According to HSE06, Au substituting for Pt in Zr2PtSi2 [P4/mbm] (1 in 6) has an energy of substitution of 1.84 eV.
According to LDA, aluminum on the silicon site in ordered FeGe<sub>0.5</sub>Si<sub>0.5</sub> [P4/mmm] (1-in-8 replacement) (remark: doubtful: it includes the strain energy of another functional's geometry) has an energy of substitution of -0.15 eV.
At the r2SCAN level, copper on the manganese site in MnGa<sub>12</sub> [Im-3] (1-in-4 replacement) (remark: doubtful) shows an energy of substitution of 0.61 eV.
According to HSE06, antimony on the mercury site in Cu<sub>2</sub>HgSiSe<sub>2</sub>Te<sub>2</sub> [Fmm2] (1-in-4 replacement) (remark: doubtful: it includes the strain energy of another functional's geometry) has an energy of substitution of 1.40 eV.